Computed values

CsC8Bi3 [P21/m] was studied in r2SCAN+rVV10, where its modulus of rigidity (G) equals 34 GPa and its E equals 85 GPa.
MnNi2Pt3 [P4/mmm] was studied in r2SCAN, where its modulus of rigidity (G) equals 93 GPa and its E equals 244 GPa.
Zr3O [P63/mcm] was studied in r2SCAN, where its modulus of rigidity (G) equals 36 GPa and its E equals 99 GPa.
CaNb2Ga4 [I4/mmm] was studied in r2SCAN, where its modulus of rigidity (G) equals 64 GPa and its E equals 160 GPa.
Within r2SCAN, GaTiF7 [Imma] is found to have a modulus of rigidity (G) of 25 GPa and an E of 60 GPa.
La4Ir9Si2 [P-3m1] was studied in r2SCAN+rVV10, where its modulus of rigidity (G) equals 77 GPa and its E equals 205 GPa.
Within r2SCAN+rVV10, CuIn31P31I [R3m] is found to have a modulus of rigidity (G) of 32 GPa and an E of 84 GPa.
Within r2SCAN, Hf2Zr4Pb2SnC4 [P3m1] is found to have a modulus of rigidity (G) of 84 GPa and an E of 208 GPa.